## 5-layer WSe2 with AbA BcB AbA BaB AbA stacking, bottom-up stacking notation, uppercase anions
optB86b-vdW results
remark: not checked against measurements
spacing between the facing atomic planes of layers 1 and 2 (from the bottom): 3.197 Å
spacing between the facing atomic planes of layers 2 and 3 (from the bottom): 3.198 Å
spacing between the facing atomic planes of layers 3 and 4 (from the bottom): 3.189 Å
spacing between the facing atomic planes of layers 4 and 5 (from the bottom): 3.188 Å

## gas-phase abstraction Ru(chd)(CO)3 + NH2 → Ru(cyclo[CH2CHCHCHCHCH])(CO)3 + NH3, chd: 1,3-cyclohexadiene
transition-state theory with Eckart tunneling on PW6B95-D3(BJ)//ωB97X-D3(BJ) results
remark: not checked against measurements
log10 of the rate constant in cm³ molecule⁻¹ s⁻¹ (100 °C, high-pressure limit): -13.8
log10 of the rate constant in cm³ molecule⁻¹ s⁻¹ (200 °C, high-pressure limit): -13.7
log10 of the rate constant in cm³ molecule⁻¹ s⁻¹ (300 °C, high-pressure limit): -13.5
log10 of the rate constant in cm³ molecule⁻¹ s⁻¹ (400 °C, high-pressure limit): -13.4

## perovskite BaTiO3, (001) film at +2% biaxial strain, space group Amm2
r2SCAN+rVV10 results
remark: not checked against measurements
share of O in the valence band edge: 0.99
share of Ti in the conduction band edge: 0.91
share of O in the conduction band edge: 0.08

## HfO2 in non-crystalline form, reaction Hf-O + HF → Hf-F + H-O of one molecule with one Hf-O bond, single typical site: bond length 2.01 Å, Hf under attack with 5 O neighbors, departing O with 3 Hf neighbors and angles to the bond of 104° and 137°
rev-vdW-DF2 on r2SCAN+rVV10 geometries results
remark: the same calculation in r2SCAN+rVV10 missed its lab check on reaction energies; a learned potential made the glass; other bonds change too; the search is unsure in glasses with a metal; the molecule splits at another bond first; the attacked bond doesn't fully break
reaction energy (from the free gas and the empty glass, negative if favourable): 0.07 eV

## gaseous InH2(NEt2), name: (diethylamido)dihydridoindium
ωB97X-D3(BJ) results
Hirshfeld charge on the In atom: 0.48 e
least positive Hirshfeld charge on one lone H on the central In: -0.15 e
most positive Hirshfeld charge on one lone H on the central In: -0.14 e
Hirshfeld charge on the diethylamido ligand: -0.19 e

## AlCl3–graphene adsorption complex (freestanding sheet), intact molecule, surface coverage 0.77 nm^-2
r2SCAN+rVV10 results
remark: not checked against measurements
adsorption energy (against half a free Al2Cl6 molecule): 0.20 eV

## bare, unpassivated (-111) surface of the monoclinic polymorph of ZrO2, surface Zr atom (bonded to 6 O, and to N of the adsorbate; 1.0 Å below the adsorbate-free surface's top heavy atom) beside intact adsorbed SiMe2(NMe2)2, coverage 0.75 × 10¹⁴ cm⁻²
HSE06 ΔSCF on r2SCAN+rVV10 geometries results
remark: its lab check passed, but had no case like this; less sure for a transition metal in a compound
core-level Zr 3d5/2 binding-energy shift (relative to the substrate's own line): 0.18 eV

## As dangling bond (backed by two Ga and one As) near the interface of Al2O3 on As-terminated GaAs(001), 1.2 Å into the GaAs from interface 2, the lower As-terminated (001) face of GaAs against Al2O3, Fermi level at the VBM of GaAs, against H2 molecules
r²SCAN results
remark: one site in one model; not checked against measurements
formation energy from the H-passivated site (charge -1): -0.08 eV

## Si(CH3)3(OC(CH3)(CHC(CH3)(O)))/Ni(111) adsorption system
optB88-vdW//rev-vdW-DF2 results
remark: the same calculation in rev-vdW-DF2 missed its lab check on binding energies
harmonic free energy of adsorption at 10 Pa (200 °C): -0.38 eV
harmonic free energy of adsorption at 10 Pa (300 °C): -0.04 eV
harmonic free energy of adsorption at 10 Pa (400 °C): 0.30 eV

## RbAu4In2 (I4/mcm), geometry optimized at the r²SCAN level
PBEsol results
mean Fermi velocity: 8.61 ×10⁵ m/s

## GaP, missing Ga atom (VGa), charge -2, spin 1/2, about C3v symmetry, nucleus: P with 3 Ga at 2.32 to 2.34 Å, 3.64 Å from the atom with the most spin, mean of 3 alike
PBEsol on HSE06 geometries results
remark: the isotropic part lacks core polarization; in a test radical the isotropic part was over 25% off the all-electron value
isotropic ³¹P hyperfine coupling a: 62.8 MHz
axial ³¹P hyperfine coupling b (A∥ = a + 2b): 13.4 MHz

## underdense amorphous InGaZnO4 of density 5.53 g/cm³, O atom (bonded to 1 Ga and 2 Zn; 3.14 Å from the defect) at interstitial H (charge +1; as a hydroxyl; nearest metals Zn at 2.5 Å, In at 2.6 Å, Zn at 2.6 Å, Ga at 2.7 Å and Zn at 2.9 Å)
r²SCAN results
remark: such values missed their lab check; a learned potential made the glass; the structure isn't a minimum in HSE06; includes a lasting rearrangement of the glass
quadrupole coupling C_Q of ¹⁷O: -3.81 MHz
field-gradient asymmetry η: 0.77

## AlH(CH3)2I* + TiI3* -> Al(CH3)2I* + TiHI3* on Al-terminated Al3Ti (110)
optB88-vdW//rev-vdW-DF2 results
remark: this method puts whole depositions too far uphill; a bond is so stretched that an adsorbate may be little more than its pieces; an adsorbate has partly split
reaction energy (each species adsorbed separately): -0.17 eV

## a shorted capacitor of wurtzite AlN (0001) between Ni-ended NiAl(001) electrodes, 8 cation planes thick, CsCl-type NiAl strained to fit the film, abrupt single-domain model
r2SCAN+rVV10 results
remark: not checked against measurements
mean out-of-plane polar cation-anion offset in the bulk: 0.59 Å

## Σ3 [1-10] asymmetric tilt grain boundary joining the (55-1) and (117) planes in rocksalt TaC
r²SCAN results
remark: not checked against measurements; a lower structure may exist
work of separation to the crystal's plain, relaxed faces: 4.06 J/m²

## anatase TiO2 supercell of 8 formula units with 1 Ti replaced by La and 1 H added interstitially, most stable ordering identified (P1), optimized at zero stress, undistorted anatase axes labeled so that a ≤ b, single-domain state at 0 K and fixed strain
LDA results
remark: the same calculation in r2SCAN+rVV10 missed its lab check; the cell is polar, so this may be a frozen ferroelectric's response
permittivity between fields of ±1 MV/cm (along a): 37.7
polarization induced by 1 MV/cm (along a): 3.25 μC/cm²
energy density stored at 1 MV/cm (along a): 1.62 J/cm³

## H12Si108 model of a-Si:H with 10% H, reaction Si-Si + HF → Si-F + H-Si of one molecule with one Si-Si bond, min. found across such bonds
r2SCAN on r2SCAN+rVV10 geometries results
remark: the same calculation in r2SCAN+rVV10 missed its lab check on reaction energies; a learned potential made the glass; some cells of the glass have a lower form
reaction energy (from the free gas and the empty glass, negative if favourable): -2.18 eV

## pair of neutral Sc and Ir atoms in vacuum, different orbitals for different spins, lowest state found
scalar-relativistic r2SCAN results
net number of unpaired spins (0.3 Å apart): 4
net number of unpaired spins (0.35 Å apart): 2
net number of unpaired spins (0.4 Å apart): 2
net number of unpaired spins (0.45 Å apart): 2
net number of unpaired spins (0.5 Å apart): 2
net number of unpaired spins (0.6 Å apart): 2

## Cu (Fm-3m), substitutional Sb on the Cu site at the 1/2⟨110⟩ edge dislocation, slip vector 1/2⟨110⟩ on (111), line sense along ⟨112⟩, one defect per 8.7 Å of dislocation length
r2SCAN on PBEsol geometries results
remark: this method missed its lab check
binding energy to the dislocation (positive if they attract): 0.48 eV

## gas-phase ligand exchange NiCp2 + AlH3 → NiHCp + AlH2Cp
transition-state theory with Eckart tunneling on r2SCAN-D4//ωB97X-D3(BJ) results
remark: not checked against measurements; in ωB97M-V at 300 °C it's limited by the products' separation, so only an upper bound; overstated, as the saddle lies below the reactants
log10 of the rate constant in cm³ molecule⁻¹ s⁻¹ (100 °C, high-pressure limit): -19.0
log10 of the rate constant in cm³ molecule⁻¹ s⁻¹ (200 °C, high-pressure limit): -16.3
log10 of the rate constant in cm³ molecule⁻¹ s⁻¹ (300 °C, high-pressure limit): -14.6
log10 of the rate constant in cm³ molecule⁻¹ s⁻¹ (400 °C, high-pressure limit): -13.4

## substitutional Cu at the Ir site 4.4 Å below the Al/Ir-terminated IrAl(110) surface
rev-vdW-DF2 results
remark: this method missed its lab check on pure metals
substitution energy (Cu taken from solid Cu, Ir returned to solid Ir): 1.50 eV

## one Na atom on a substrate-free 1T-HfS2 single layer with an isolated S vacancy in the upper atomic plane of S, adsorbed from above
r2SCAN+rVV10 results
remark: the spin state depends on the k-mesh
Hirshfeld moment of Na: 0.00 μB
net spin moment: 1 μB

## dissociation of gaseous SiCl2(NiPr2) into SiCl2 and NiPr2
B2GP-PLYP-D3(BJ)//ωB97X-D3(BJ) results
remark: not checked against measurements
bond dissociation energy at 0 K: 2.27 eV

## clean Ru(0001) surface versus an a-SiO2 surface with 4.1 OH groups per nm², initial uptake of tricarbonyl(trimethylenemethane)ruthenium after the inhibitor thiophene (100 Pa; a full layer wherever it stays), precursor partial pressure 10 Pa
transition-state theory on optB88-vdW//r2SCAN+rVV10 (no better than guessing on published processes) results
remark: r2SCAN+rVV10 missed its lab check on sticking probabilities; first steps on ideal surfaces, not a film's selectivity; one patch of a glass that a learned potential made; the limits are for a further step that takes 1 s or no time; the reference surface relaxed to a lower form; the slab has a lower form; this approach missed its lab check on selectivity; uptake on Ru(0001) may be too high
lower limit of log10 of the uptake rate on Ru(0001) over that on SiO2 (250 °C): 0.5
lower limit of log10 of the uptake rate on Ru(0001) over that on SiO2 (350 °C): -1.0
upper limit of log10 of the uptake rate on Ru(0001) over that on SiO2 (250 °C): 2.7
upper limit of log10 of the uptake rate on Ru(0001) over that on SiO2 (350 °C): 4.5